Simulation summary

Q: What does r²SCAN give for the neutral Au vacancy (V_{Au}) in CsCl-type MgAu (Mg-rich environment, 32 atoms per supercell)?
A: The defect formation enthalpy ΔH_f is -0.16 eV.

Q: What does r²SCAN give for the neutral Cs vacancy (V_{Cs}) in α-CsCl (Cl-rich environment, 32 atoms per supercell) (remark: doubtful: it includes the strain energy of another functional's geometry)?
A: The defect formation enthalpy ΔH_f is 0.86 eV.

Task: estimate the LDA result for the neutral Se vacancy (V_{Se}) (site 1 of 3) in Sn4Ge2Se3Te3 (Pm, monoclinic) (24-atom simulation cell, with respect to the elemental phases) (remark: doubtful: it includes the strain energy of another functional's geometry).
Answer: defect formation enthalpy ΔH_f 2.50 eV

Task: estimate the r²SCAN result for the neutral Si vacancy (V_{Si}) (site 9 of 9) in GeSi9 (Cm, monoclinic) (Si-rich environment, 30 atoms per supercell).
Answer: defect formation enthalpy ΔH_f 3.93 eV

Task: estimate the PET-MAD-S 1.6+D3(BJ) (machine-learned potential) result for a neutral Se vacancy in Sn2S3Se (P3m1) (24-atom cell, from the pure elements).
Answer: defect formation enthalpy ΔH_f 1.73 eV

Task: estimate the WC result for the neutral O vacancy (V_{O}) in InLiO (Cmmm, orthorhombic) (24-atom supercell, -0.8% in-plane biaxial strain, (110)-oriented in the ordered crystal's frame, pure-element reservoirs) (remark: doubtful: it includes the strain energy of another functional's geometry).
Answer: defect formation enthalpy ΔH_f 2.28 eV

Q: What does rev-vdW-DF2 give for neutral interstitial N (N_{i}) in Nb3CN2 (P-6m2, hexagonal) (24-atom simulation cell, with respect to the elemental phases) (remark: doubtful: it includes the strain energy of another functional's geometry)?
A: The defect formation enthalpy ΔH_f is 2.39 eV.

Q: What does PET-MAD-S 1.6+D3(BJ) (machine-learned potential) give for the neutral Hg vacancy (V_{Hg}) (next to 3 S and 1 Se) in HgZnSSe (P3m1, trigonal) (32-atom simulation cell, with respect to the elemental phases)?
A: The defect formation enthalpy ΔH_f is 1.82 eV.

Q: What does PBEsol give for the neutral Ge vacancy (V_{Ge}) in Ta6SnGe (Pm-3, cubic) (32-atom simulation cell, with respect to the elemental phases)?
A: The defect formation enthalpy ΔH_f is 4.91 eV.

Q: What does SevenNet-0 (machine-learned potential) give for a neutral O vacancy (4-fold site) in M'-YTaO4 (P2/c) (24-atom cell, from the pure elements)?
A: The defect formation enthalpy ΔH_f is 6.76 eV.

Task: estimate the BLYP result for a neutral Hf interstitial in Zr3Hf3N8 (Imm2) (28-atom cell, from the pure elements) (remark: doubtful: it includes the strain energy of another functional's geometry).
Answer: defect formation enthalpy ΔH_f 1.87 eV

Task: estimate the PBE result for the neutral N vacancy (V_{N}) (next to 4 Al) in In3GaAl2N6 (P3m1, trigonal) (36-atom simulation cell, with respect to the elemental phases).
Answer: defect formation enthalpy ΔH_f 4.35 eV

Task: estimate the PBE result for neutral Al on the Ga site (Al_{Ga}) (site 2 of 3) in Ga3AlAs4 (P3m1, trigonal) (32-atom simulation cell, with respect to the elemental phases).
Answer: defect formation enthalpy ΔH_f -0.28 eV

Q: What does r²SCAN give for a neutral Ir vacancy in TiIrO4 (P-421m) (24-atom cell, from the pure elements)?
A: The defect formation enthalpy ΔH_f is 4.40 eV.

Task: estimate the LDA result for a neutral B interstitial (B_{i}) in HfNbCN (R3m, rhombohedral) (28-atom simulation cell, with respect to the elemental phases).
Answer: defect formation enthalpy ΔH_f 3.43 eV

Task: estimate the PBE result for the neutral N vacancy (V_{N}) (site 3 of 4) in Ti2AlN3 (P-1, triclinic) (36-atom simulation cell, with respect to the elemental phases).
Answer: defect formation enthalpy ΔH_f 2.71 eV

Task: estimate the PBE result for the neutral Li vacancy (V_{Li}) (next to 6 Li and 4 N) in Li16Nb2N8O (R-3, rhombohedral) (27-atom simulation cell, with respect to the elemental phases).
Answer: defect formation enthalpy ΔH_f 2.70 eV

Q: What does SevenNet-0 (machine-learned potential) give for the neutral Ga vacancy (V_{Ga}) in zinc-blende GaN (F-43m, cubic) (N-rich environment, 32 atoms per supercell)?
A: The defect formation enthalpy ΔH_f is 6.31 eV.

Task: estimate the PW91 result for neutral interstitial Li (Li_{i}) in NaLiNb2O6 (R3, rhombohedral) (40-atom simulation cell, with respect to the elemental phases) (remark: doubtful: it includes the strain energy of another functional's geometry).
Answer: defect formation enthalpy ΔH_f -0.46 eV

Q: What does r²SCAN give for the neutral Ca vacancy (V_{Ca}) in cotunnite-type CaH2 (Pnma, orthorhombic) (Ca-rich environment, 24 atoms per supercell)?
A: The defect formation enthalpy ΔH_f is 4.10 eV.

Q: What does SevenNet-0 (machine-learned potential) give for a neutral H interstitial (H_{i}) in fcc Au (27-atom simulation cell, with respect to the elemental phases)?
A: The defect formation enthalpy ΔH_f is 0.70 eV.

Q: What does MACE-MPA-0 (machine-learned potential) give for the neutral Ge vacancy (V_{Ge}) in Ti5Ge3 (P63/mcm, hexagonal) (Ge-rich environment, 32 atoms per supercell)?
A: The defect formation enthalpy ΔH_f is 3.73 eV.

Task: estimate the PBEsol result for a neutral Ru vacancy in Y2Ru3Co (R-3m) (24-atom cell, from the pure elements).
Answer: defect formation enthalpy ΔH_f 1.76 eV

Task: estimate the PBE result for the neutral Al vacancy (V_{Al}) in MgInAlO4 (R3m, rhombohedral) (28-atom simulation cell, with respect to the elemental phases).
Answer: defect formation enthalpy ΔH_f 11.22 eV

Q: What does r2SCAN+rVV10 give for the neutral S vacancy (V_{S}) (site 1 of 4) in GeSb2S4 (R3m, rhombohedral) (28-atom simulation cell, with respect to the elemental phases) (remark: doubtful: it includes the strain energy of another functional's geometry)?
A: The defect formation enthalpy ΔH_f is 1.79 eV.

Task: estimate the PBEsol result for neutral W on the vanadium site (W_{V}) (site 1 of 2) in NbWV2O8 (Cmm2, orthorhombic) (24-atom simulation cell, with respect to the elemental phases) (remark: doubtful).
Answer: defect formation enthalpy ΔH_f 1.60 eV

Task: estimate the PET-OMat-S+D3(BJ) (machine-learned potential) result for a neutral N vacancy (next to 1 Sc and 5 Y) in Sc3Y2N5 (I4/mmm) (50-atom cell, from the pure elements).
Answer: defect formation enthalpy ΔH_f 3.46 eV

Q: What does r²SCAN give for a neutral Pt-on-Se antisite in SnPt2Se6 (R-3) (36-atom cell, from the pure elements) (remark: doubtful: it includes the strain energy of another functional's geometry)?
A: The defect formation enthalpy ΔH_f is 0.85 eV.

Q: What does PBE give for a neutral O interstitial (O_{i}) in Ge (P-3m1, trigonal) (+1.5% biaxial (0001) strain, 36-atom supercell, elemental reference states)?
A: The defect formation enthalpy ΔH_f is -1.26 eV.

Q: What does PBEsol give for a neutral H interstitial (H_{i}) in HfSnGe2O8 (Cmm2, orthorhombic) (24-atom simulation cell, with respect to the elemental phases)?
A: The defect formation enthalpy ΔH_f is 1.00 eV.

Q: What does PBEsol give for the neutral Se vacancy (V_{Se}) (4-fold site) in Ti3Se4 (P63/m, hexagonal) (Se-rich environment, 28 atoms per supercell)?
A: The defect formation enthalpy ΔH_f is 3.98 eV.

Q: What does rVV10 give for the neutral W vacancy (V_{W}) in ε-Fe2N-type W2C (W-rich environment, 27 atoms per supercell) (remark: doubtful: it includes the strain energy of another functional's geometry)?
A: The defect formation enthalpy ΔH_f is 1.12 eV.